Simulation summary

Task: estimate the r2SCAN+rVV10//rev-vdW-DF2 result for dissociation of adsorbed Al(C<sub>2</sub>H<sub>5</sub>) into adsorbed Al and adsorbed C<sub>2</sub>H<sub>5</sub> on Al-terminated NiAl(100) (remark: this method puts whole depositions too far uphill).
Answer: surface reaction energy ΔE, each adsorbate in its own cell -0.33 eV

Q: What does rev-vdW-DF2 give for BH<sub>3</sub>(ads) → BH<sub>2</sub>(ads) + H(ads) on acetylacetonate-covered Rh(211) (1.7 ligands/nm²) (1.78 nm² cell, acac: acetylacetonate) (remark: not checked against measurements; an adsorbed state may be short-lived)?
A: The surface reaction energy ΔE, each adsorbate in its own cell is -0.40 eV.